Computed values

| Compound | Symmetry | Functional | Result |
|---|---|---|---|
| potassium formate | No. 63 | r2SCAN meta-GGA | stiffness coefficient c11 49.6 GPa; stiffness coefficient c12 22.2 GPa; stiffness coefficient c13 15.5 GPa; stiffness coefficient c22 38.7 GPa; stiffness coefficient c23 8.3 GPa; stiffness coefficient c33 36.5 GPa |
| Sc6Ag5Ga | No. 65 | r2SCAN meta-GGA | stiffness coefficient c11 147 GPa; stiffness coefficient c12 43.8 GPa; stiffness coefficient c13 75.3 GPa; stiffness coefficient c22 147 GPa; stiffness coefficient c23 74.2 GPa; stiffness coefficient c33 117 GPa |
| SrCa2(TeO3)3 | No. 4 | r2SCAN meta-GGA | bulk modulus K 29 GPa |
| YPt2Au | P4/mmm | r2SCAN meta-GGA | average Y Bader charge 1.83 e; average Pt Bader charge -0.68 e; average Au Bader charge -0.46 e |
| vanadyl molybdate | No. 1 | r²SCAN+U+rVV10 | shortest V–O distance 1.60 Å; shortest Mo–O distance 1.69 Å |
| Zr4CoBi2 | I4/mcm | r2SCAN meta-GGA | N_4d(EF) of Zr in states/(eV·Zr atom) 0.63; N_3d(EF) of Co in states/(eV·Co atom) 0.41; N_6s(EF) of Bi in states/(eV·Bi atom) 0.004; N_6p(EF) of Bi in states/(eV·Bi atom) 0.053 |
| Ba2Mg12Al7 | No. 147 | r2SCAN meta-GGA | average Ba Bader charge 1.14 e; average Mg Bader charge 1.34 e; average Al Bader charge -2.63 e |
| Sr2Ag3Zn2 | No. 12 | r2SCAN meta-GGA | interband part of Im ε(ω) at a photon energy of 3 eV 6.1; interband part of Im ε(ω) at a photon energy of 5 eV 3.2 |
| GaRhO4 | No. 14 | r2SCAN meta-GGA | E_f -1.25 eV/atom |
| CaRuGa4 | No. 51 | r2SCAN meta-GGA | Drude plasma frequency 3.97 eV; root-mean-square Fermi velocity 4.89 ×10⁵ m/s; resistivity–mean free path product (ρλ) 16.6 ×10⁻¹⁶ Ω m²; minimum plasma frequency 2.57 eV; maximum plasma energy ħω_p 5.08 eV; electrical resistivity times electron mean free path (ρ·λ) for transport along the best axis 10.8 ×10⁻¹⁶ Ω m² |
| LaRh3GeB | No. 63 | r2SCAN meta-GGA | CIE 1976 lightness 75; CIELAB a* 2; b* 0.00; C* (CIELAB color) 2 |
| Y4C2BiSb | No. 187 | r2SCAN meta-GGA | density of states at the Fermi level 0.29 per eV per atom |
| Rb2MoOF5 | No. 107 | r²SCAN+U | formation energy relative to the convex hull 4 meV atom⁻¹; ρ_calc 3.81 g/cm3 |
| CaMgZn2Ga2 | No. 164 | r2SCAN meta-GGA | V/N 19.2 Å3/atom |
| Ag2AuZn4 | No. 65 | r2SCAN meta-GGA | EFG tensor eigenvalue Vzz for Ag -2.05 ×10²¹ V/m²; quadrupole asymmetry parameter for silver 0.79 |
| inverse Heusler Fe2CoGe | - | r2SCAN meta-GGA | interband part of Im ε(ω) at a photon energy of 0.5 eV 12; interband part of Im ε(ω) at a photon energy of 0.75 eV 3.6; interband part of Im ε(ω) at a photon energy of 1 eV 6.6; interband part of Im ε(ω) at a photon energy of 1.25 eV 15; interband part of Im ε(ω) at a photon energy of 1.5 eV 24; interband part of Im ε(ω) at a photon energy of 2 eV 24 |